Simulation summary

## monoclinic Ti4PAsBiSb (P2/m, #10), +1.5% equibiaxial strain in (001)
LDA results
N(E) within ~0.2 eV of EF: 0.666 states/eV per atom

## cubic AlPdCuZr (F-43m, #216)
r2SCAN+SOC results
N(E) within ~0.2 eV of EF: 0.387 states/eV per atom
average vF: 4.617 10⁵ m/s

## Rh2CuZn3 (Cmmm), on the lattice of Rh2AgZn3
r²SCAN results
N(E) within ~0.2 eV of EF: 0.177 states/eV per atom

## ZrPt2S2Te4 (P3m1), at 1 GPa
HSE results
N(E) within ~0.2 eV of EF: 0.237 states/eV per atom

## rhombohedral Ag3Ni3O4 (R-3m, #166)
MN15-L results
N(E) within ~0.2 eV of EF: 0.592 states/eV per atom
spin polarization around the Fermi energy: -97.01 %
largest local spin magnetic moment μ_spin: 1.377 μB

## tetragonal CdPd5P (P4/mmm, #123), with the lattice vectors of Pd5GaP
LDA results
N(E) within ~0.2 eV of EF: 0.361 states/eV per atom

## CoTeI (Pmmn)
HSE results
N(E) within ~0.2 eV of EF: 0.207 states/eV per atom

## NbCdI4 (C2/m)
LDA results
N(E) within ~0.2 eV of EF: 0.748 states/eV per atom